First-principles data

Task: estimate the r²SCAN+rVV10//rev-vdW-DF2 result for Al(CH3CH(CH2)CH3)2Br* → Al(CH3CH(CH2)CH3)2* + Br* on the Al-terminated γ-TiAl(110) surface (remark: the same calculation in rev-vdW-DF2 missed its lab check; the slab's lower magnetic state isn't used).
Answer: activation barrier from the adsorbed reactant 0.16 eV and energy of the transition state relative to the gas-phase reactant -1.52 eV

Q: What does r²SCAN+rVV10//rev-vdW-DF2 give for the reaction cyclo[CH(O)CHCHCHCHCH]* → cyclo[CCH(O)CHCHCHCH]* + H* on Mo(111) (remark: the same calculation in rev-vdW-DF2 missed its lab check)?
A: The activation barrier from the adsorbed reactant is 0.73 eV.

Task: estimate the optB88-vdW//rev-vdW-DF2 result for CH3CH2CH2CH3* → CH3CH2CH2CH2* + H* on Ru(10-15) (remark: the same calculation in rev-vdW-DF2 missed its lab check).
Answer: activation barrier from the adsorbed reactant 0.54 eV and energy of the transition state relative to the gas-phase reactant -0.28 eV

Q: What does r²SCAN+rVV10//rev-vdW-DF2 give for SiH2CH3* → SiHCH3* + H* on Cu(111) (remark: the same calculation in rev-vdW-DF2 missed its lab check)?
A: The activation barrier from the adsorbed reactant is 0.28 eV.

Task: estimate the r²SCAN+rVV10//rev-vdW-DF2 result for the dissociation of Mo(HI)(NH)I3* into Mo(NH)I3* and HI* on Mo/N-terminated β-Mo2N(001) (remark: the same calculation in rev-vdW-DF2 missed its lab check; the program warned about an electronic state; only an estimate, as no saddle converged).
Answer: activation barrier from the adsorbed reactant 0.28 eV

Q: What does optB88-vdW//rev-vdW-DF2 give for the surface dissociation step CH3C(CH2)NC* + * → CH2C(CH2)NC* + H* on Ni/Si-terminated NiSi(111) (remark: the same calculation in rev-vdW-DF2 missed its lab check; the surface itself rearranges; the barrier may be far too high, as the path may not begin at the reactant's lowest pose)?
A: The activation barrier from the adsorbed reactant is 1.27 eV.

Q: What does rev-vdW-DF2 give for the reaction Al(Me-amd)Cl* → Al(Me-amd)* + Cl* on Al/Rh-terminated RhAl(110) (Me-amd: N,N'-dimethylacetamidinate) (remark: this method missed its lab check)?
A: The activation barrier from the adsorbed reactant is 0.34 eV.

Task: estimate the RPBE//rev-vdW-DF2 result for the reaction CH2NH* → CH2* + NH* on Si-terminated PtSi(011) (axes b < a < c).
Answer: activation barrier from the adsorbed reactant 1.72 eV and energy of the transition state relative to the gas-phase reactant 0.24 eV

Q: What does r²SCAN+rVV10//rev-vdW-DF2 give for the reaction CHCHO* → HCO* + CH* on Rh(211) (remark: the same calculation in rev-vdW-DF2 missed its lab check; the slab's lower magnetic state isn't used)?
A: The activation barrier from the adsorbed reactant is 0.81 eV.

Q: What does rev-vdW-DF2 give for the splitting of adsorbed cyclo[CH(SiH3)CHCHCHCH] into surface-bound Cp and SiH3 fragments on the RhSi(011) slab terminated by silicon (MnP-type phase, cell edges b < a < c) (remark: this method missed its lab check; a pose with a barely broken bond is lower; it probably has a faster way to split; only an estimate, as no saddle converged)?
A: The activation barrier from the adsorbed reactant is 0.37 eV.

Task: estimate the RPBE//rev-vdW-DF2 result for scission of surface-bound CHCCHCHCHC into surface-bound CCHCHCHC and CH on Ir(111).
Answer: activation barrier from the adsorbed reactant 0.73 eV

Task: estimate the rev-vdW-DF2 result for the reaction cyclo[CCHCHCHCH]* → cyclo[CCHCCHCH]* + H* on N-terminated ε-TaN(10-11) (remark: this method missed its lab check).
Answer: activation barrier from the adsorbed reactant 1.66 eV

Task: estimate the optB88-vdW//rev-vdW-DF2 result for the reaction Cu(hfac)2* → Cu(CF3C(O)CC(CF3)O)(hfac)* + H* on Al-terminated θ-CuAl2(001) (hfac: hexafluoroacetylacetonate) (remark: the same calculation in rev-vdW-DF2 missed its lab check; the surface itself rearranges; it probably has a faster way to split).
Answer: activation barrier from the adsorbed reactant 2.13 eV and energy of the transition state relative to the gas-phase reactant -4.46 eV

Task: estimate the rev-vdW-DF2 result for the reaction IrHF5* → IrF5* + H* on Al/Ir-terminated IrAl(110) (remark: this method missed its lab check).
Answer: activation barrier from the adsorbed reactant 0.03 eV

Q: What does RPBE//rev-vdW-DF2 give for the reaction CH4* → CH3* + H* on Al/Ni-terminated NiAl(110) precovered with 8.5 CH3 per nm² (0.94 nm² surface supercell) (remark: the barrier may be too high, as the path starts above the reactants' lowest state)?
A: The activation barrier from the adsorbed reactant is 3.10 eV, the reverse activation barrier from the separately adsorbed products is 0.80 eV, the energy of the transition state relative to the gas-phase reactant is 3.16 eV and the energy of the transition state less that on the clean surface, both relative to the gas is 1.44 eV.

Task: estimate the RPBE//rev-vdW-DF2 result for surface decomposition of MoCl3* to MoCl2* + Cl* on the Si termination of tetragonal-phase MoSi2(112).
Answer: activation barrier from the adsorbed reactant 0.21 eV